the first transition state in the aqueous cleavage of the Si-N bond of Si(OSiH3)(NH2)2-NHSiH3 (a cluster model of silicon oxynitride) by F⁻ with NH4⁺ (3 further explicit waters, etchant at 1 mol/L, its parts already together, associative path; at this point: Si-F forms) was studied in ωB97M-V/SMD//B3LYP-D4, where its Wiberg bond index (WBI) for the Si-N bond to the departing group equals 0.76, its IAO partial charge of the central Si equals 1.78 e, its IAO charge on the leaving N equals -1.19 e and its Wiberg index of the developing Si···F bond equals 0.14. the first transition state in the aqueous cleavage of the Si-N bond of Si(CH3)(NH2)2-NHSiH3 (a cluster model of SiCN) by two HF (3 further explicit waters, etchant at 1 mol/L, its parts already together, associative path; at this point: Si-F forms) was studied in ωB97M-V/SMD//B3LYP-D4, where its Wiberg bond index (WBI) for the Si-N bond to the departing group equals 0.82, its IAO partial charge of the central Si equals 1.68 e, its IAO charge on the leaving N equals -1.18 e and its Wiberg index of the developing Si···F bond equals 0.14. Within ωB97M-V/SMD//B3LYP-D4, the first transition state in the aqueous cleavage of the Si-N bond of SiF3-N(SiH3)2 (a cluster model of silicon nitride) by HF (4 further explicit waters, etchant at 1 mol/L, associative path; at this point: Si-F forms and H transfer) is found to have a Wiberg bond index (WBI) for the Si-N bond to the departing group of 0.82, an IAO partial charge of the central Si of 2.04 e, an IAO charge on the leaving N of -1.35 e and a Wiberg index of the developing Si···F bond of 0.10. the third saddle point along the aqueous-phase hydrolysis of the Si-N bond of the SiF3-NHSi(OH)3 cluster (silicon nitride model) (3 further explicit waters, in pure water, associative path; at this point: H transfer) was studied in ωB97M-V/SMD//B3LYP-D4, where its Wiberg bond index (WBI) for the Si-N bond to the departing group equals 0.61, its IAO partial charge of the central Si equals 1.99 e and its IAO charge on the leaving N equals -1.11 e. Within ωB97M-V/SMD//B3LYP-D4, the second intermediate in the aqueous cleavage of the Si-N bond of Si(OH)2F-NHSiH3 (a cluster model of silicon nitride) by OH⁻ with N(CH3)4⁺ (3 further explicit waters, etchant at 1 mol/L, its parts already together, associative path; at this point: adduct) is found to have a Wiberg bond index (WBI) for the Si-N bond to the departing group of 0.39, an IAO partial charge of the central Si of 1.88 e and an IAO charge on the leaving N of -0.96 e. the second intermediate in the aqueous cleavage of the Si-N bond of SiH(OH)2-NHSiH3 (a cluster model of silicon nitride) by F⁻ with NH4⁺ (3 further explicit waters, etchant at 1 mol/L, its parts already together, associative path; at this point: adduct) was studied in ωB97M-V/SMD//B3LYP-D4, where its Wiberg bond index (WBI) for the Si-N bond to the departing group equals 0.38, its IAO partial charge of the central Si equals 1.65 e, its IAO charge on the leaving N equals -0.94 e and its bond order (Wiberg) of the new Si–F linkage equals 0.52. the first intermediate on the HF2⁻ route, with NH4⁺, for aqueous cleavage of the Si–N bond of Si(CH3)(OH)2–NHSiH3 (cluster model of SiCN) (3 further explicit waters, etchant at 1 mol/L, its parts already together, associative path; at this point: adduct) was studied in ωB97M-V/SMD//B3LYP-D4, where its Wiberg bond index (WBI) for the Si-N bond to the departing group equals 0.76, its IAO partial charge of the central Si equals 1.77 e, its IAO charge on the leaving N equals -1.18 e and its bond order (Wiberg) of the new Si–F linkage equals 0.40. the second intermediate in the aqueous cleavage of the Si-N bond of Si(OSiH3)(NH2)2-NHSiH3 (a cluster model of silicon oxynitride) by water (helped by NH3) (3 further explicit waters, etchant at 1 mol/L, associative path; at this point: adduct) was studied in ωB97M-V/SMD//B3LYP-D4, where its Wiberg bond index (WBI) for the Si-N bond to the departing group equals 0.73, its IAO partial charge of the central Si equals 1.73 e and its IAO charge on the leaving N equals -1.17 e. Within ωB97M-V/SMD//B3LYP-D4, the third transition state in the aqueous cleavage of the Si-N bond of Si(NHSiH3)2(NH2)-NHSiH3 (a cluster model of silicon nitride) by OH⁻ with N(CH3)4⁺ (3 further explicit waters, etchant at 1 mol/L, its parts already together, associative path; at this point: Si-N breaks) is found to have a Wiberg bond index (WBI) for the Si-N bond to the departing group of 0.23, an IAO partial charge of the central Si of 1.73 e and an IAO charge on the leaving N of -0.97 e. Within ωB97M-V/SMD//B3LYP-D4, the second intermediate in the aqueous cleavage of the Si-N bond of Si(NH2)3-NH2 (a cluster model of silicon nitride) by F⁻ (4 further explicit waters, etchant at 1 mol/L, associative path; at this point: adduct) is found to have a Wiberg bond index (WBI) for the Si-N bond to the departing group of 0.71, an IAO partial charge of the central Si of 1.76 e, an IAO charge on the leaving N of -1.02 e and a bond order (Wiberg) of the new Si–F linkage of 0.47. the third TS in the aqueous-phase acid hydrolysis of the Si-N bond of Si(NHSiH3)2(NH2)-NHSiH3 (a cluster model of silicon nitride) with H3O⁺ (3 further explicit waters, etchant at 1 mol/L, associative path; at this point: 2 H transfers) was studied in ωB97M-V/SMD//B3LYP-D4, where its Wiberg bond index (WBI) for the Si-N bond to the departing group equals 0.76, its IAO partial charge of the central Si equals 1.71 e and its IAO charge on the leaving N equals -1.17 e. Within ωB97M-V/SMD//B3LYP-D4, INT1 for aqueous H3PO4/H3O⁺ cleavage of the Si-N bond in Si(NH2)(OH)2-N(SiH3)2, a silicon nitride cluster model (3 further explicit waters, etchant at 1 mol/L, its parts already together, associative path; at this point: adduct) is found to have a Wiberg bond index (WBI) for the Si-N bond to the departing group of 0.68, an IAO partial charge of the central Si of 1.81 e and an IAO charge on the leaving N of -1.35 e. the first intermediate in the aqueous cleavage of the Si-N bond of SiH(OH)2-NHSiH3 (a cluster model of silicon nitride) by HF2⁻ with NH4⁺ (3 further explicit waters, etchant at 1 mol/L, its parts already together, associative path; at this point: adduct) was studied in ωB97M-V/SMD//B3LYP-D4, where its Wiberg bond index (WBI) for the Si-N bond to the departing group equals 0.76, its IAO partial charge of the central Si equals 1.62 e, its IAO charge on the leaving N equals -1.18 e and its bond order (Wiberg) of the new Si–F linkage equals 0.44. Within ωB97M-V/SMD//B3LYP-D4, the first intermediate in the aqueous cleavage of the Si-N bond of Si(OSiH3)2(NH2)-NHSiH3 (a cluster model of silicon oxynitride) by F⁻ with NH4⁺ (3 further explicit waters, etchant at 1 mol/L, its parts already together, associative path; at this point: adduct) is found to have a Wiberg bond index (WBI) for the Si-N bond to the departing group of 0.75, an IAO partial charge of the central Si of 1.80 e, an IAO charge on the leaving N of -1.18 e and a bond order (Wiberg) of the new Si–F linkage of 0.41. Within ωB97M-V/SMD//B3LYP-D4, the 2nd intermediate of Si-N scission in SiCN wet etching (etchant H3PO4, water solvent, cluster model SiF3-N(CH3)SiH3) (3 further explicit waters, etchant at 1 mol/L, associative path; at this point: adduct) is found to have a Wiberg bond index (WBI) for the Si-N bond to the departing group of 0.46, an IAO partial charge of the central Si of 2.01 e, an IAO charge on the leaving N of -0.80 e and a bond order (Wiberg) of the new Si–O linkage of 0.66.